| crystal | method | remark | 298 K enthalpy of reaction [kJ mol⁻¹] |
|---|---|---|---|
| gas-phase reaction Nb((CH3)3CN)(N(CH3)2)3 → Nb((CH3)3CN)(CH3NCH2)(N(CH3)2) + HN(CH3)2 | ωB97M(2)//PBE0-D3(BJ) | not checked against measurements | 232.0 |